DFT results

At the r2SCAN meta-GGA level, the Pb_Ge defect in A15 Cr3Ge (1 in 8) shows a density of states within about 0.4 eV of the Fermi level of 0.754 states/eV per atom. According to vdW-DF3-opt2, Pd5Al2 (#15) has a density of states within about 0.4 eV of the Fermi level of 0.359 states/eV per atom. At the r2SCAN meta-GGA level, the Vac_W[0] defect in ZrV4W (#216) (24-atom cell) shows a density of states within about 0.4 eV of the Fermi level of 1.188 states/eV per atom. At the GGA-PBEsol level, Hf3Zr3Ti2N8 (#8) shows a density of states within about 0.4 eV of the Fermi level of 0.359 states/eV per atom. According to HISS, Hf4IrZn3 (Pmmm) has a density of states within about 0.4 eV of the Fermi level of 0.380 states/eV per atom. At the WC level, Ta substituting for Zr in ZrNbCu2Si4 (P4mm) (1 in 4) shows a density of states within about 0.4 eV of the Fermi level of 0.211 states/eV per atom. According to DFT-LDA, L21 FeCo2Ga has a density of states within about 0.4 eV of the Fermi level of 0.753 states/eV per atom, a spin polarisation near the Fermi level of -37.40 % and a largest spin moment on one atom of 2.659 μB. At the HISS level, Sc3Te2Se2 (#2) shows a density of states within about 0.4 eV of the Fermi level of 0.268 states/eV per atom. At the r2SCAN meta-GGA level, the Pb_Ag defect in LaAg2Al2 (#139) (1 in 10) shows a density of states within about 0.4 eV of the Fermi level of 0.490 states/eV per atom. According to LDA+U, the Hf_Y defect in YWO4 (#15) (1 in 4) has a density of states within about 0.4 eV of the Fermi level of 0.503 states/eV per atom. According to r2SCAN+SOC, the Pt_Au defect (site 2 of 3) in Au6Si (#123) (1 in 24) has a density of states within about 0.4 eV of the Fermi level of 0.337 states/eV per atom. According to r2SCAN meta-GGA, the H_N defect (site 4 of 4) in Hf3Ti4N7 (#166) (4.76% H) has a density of states within about 0.4 eV of the Fermi level of 0.359 states/eV per atom. According to HSE06 hybrid DFT, SnSi3Ge2C2 (#6) (remark: doubtful) has a density of states within about 0.4 eV of the Fermi level of 0.224 states/eV per atom. At the r2SCAN meta-GGA level, Ge substituting for Si in MgRuRhSi (F-43m) (1 in 8) shows a density of states within about 0.4 eV of the Fermi level of 0.331 states/eV per atom. At the HSE06 hybrid DFT level, the C_i[0] defect in Pd5Au (#12) (36-atom cell) shows a density of states within about 0.4 eV of the Fermi level of 0.947 states/eV per atom. At the GGA-PBEsol level, CaPtPdIn (F-43m) shows a density of states within about 0.4 eV of the Fermi level of 0.455 states/eV per atom. According to r2SCAN+SOC, a neutral Al vacancy in Ta2PdAl3 (P63/mmc) (36-atom cell) has a density of states within about 0.4 eV of the Fermi level of 0.490 states/eV per atom. At the HISS level, Zr3Pt2PdZn3 (#157) shows a density of states within about 0.4 eV of the Fermi level of 0.490 states/eV per atom. At the MS1 level, a neutral He interstitial in CrAl7 (Fm-3m) (32-atom cell) (remark: doubtful) shows a density of states within about 0.4 eV of the Fermi level of 0.386 states/eV per atom, a spin polarisation near the Fermi level of 0.04 %, a net spin moment of the cell of 7.927 μB and a largest spin moment on one atom of 3.240 μB. At the r2SCAN meta-GGA level, ScRuCo2C (P4/mmm) shows a density of states within about 0.4 eV of the Fermi level of 0.411 states/eV per atom, a spin polarisation near the Fermi level of -15.64 %, a shear modulus (Hill average) of 104.1 GPa, a Young's modulus (Hill average) of 266.5 GPa, an elastic constant C11 of 308.6 GPa and an elastic constant C12 of 156.4 GPa. At the optB88-vdW level, Ca2Ir4CuGe3 (#21) shows a density of states within about 0.4 eV of the Fermi level of 0.386 states/eV per atom. At the GGA-PBEsol level, Ti3VB4 (#8) (remark: doubtful: it relaxed to a cell whose proportions differ from the given one's by over 8%) shows a density of states within about 0.4 eV of the Fermi level of 0.488 states/eV per atom and an energy of mixing from VB and TiB in the Cmcm structure of 7.134 meV/atom. According to HSE06 hybrid DFT, a neutral As vacancy (site 4 of 4) in MgPd4As2 (P1) (28-atom cell) has a density of states within about 0.4 eV of the Fermi level of 0.300 states/eV per atom. At the r2SCAN+SOC level, Bi substituting for Sn (9-fold site) in Y3NiSn5 (P31m) (1 in 15) shows a density of states within about 0.4 eV of the Fermi level of 0.562 states/eV per atom.